Simulation summary

amorphous SiO$_{2}$ surface with Si-CH$_{3}$ species at an areal density of 4.1 nm⁻², surface C atom (bonded to 3 H, and to O of the adsorbate; 0.5 Å above the adsorbate-free surface's top heavy atom) beside reacted O2 (turned into CH3O2 (with CH3 from the slab, on Si)), 0.69 nm⁻² coverage by r2SCAN on r2SCAN+rVV10 geometries (remark: one small patch, and a learned potential made the glass; other products may be lower) → ground-state Bader charge of C 0.51 e, q$_{Bader}$(C) with the core hole (hole charge included) -0.59 e
hydroxylated monoclinic HfO$_{2}$ ($\bar{1}$11) facet with 2.3 terminal OH and 2.3 μ-OH groups per nm², C atom (bonded to 3 H and C) of intact adsorbed EtCOOH, 0.76 nm⁻² coverage by r2SCAN on r2SCAN+rVV10 geometries (remark: at best metastable, as a reacted form is lower) → ground-state Bader charge of C 0.03 e, q$_{Bader}$(C) with the core hole (hole charge included) -1.08 e, core-hole-induced increase in the adsorbate's Bader electron count (overestimates CT) 0.09
0.25 ML O(fcc)/Ir(111)-(2×2), C atom (in C9H15Pt; bonded to 3 H and Pt; 4.0 Å above the adsorbate-free surface's top heavy atom; one of 2 alike) of the adsorbed product of the step Pt(MeCp)Me3 → C9H15Pt* + H* (Pt(MeCp)Me3 dissociates at a C-H bond of the ring's methyl), 0.98 nm⁻² coverage by r2SCAN on r2SCAN+rVV10 geometries (remark: the product may have lower forms) → ground-state Bader charge of C -0.07 e
gaseous bis(cyclopentadienyl)dimethylhafnium (HfCp2Me2), C atom (bonded to H, 2 C and Hf; one of 10 alike), isolated molecule by r2SCAN on r2SCAN+rVV10 geometries → ground-state Bader charge of C -0.20 e, q$_{Bader}$(C) with the core hole (hole charge included) -1.28 e, range of initial-state C 1s core-level shifts among like atoms (max − min) 0.11 eV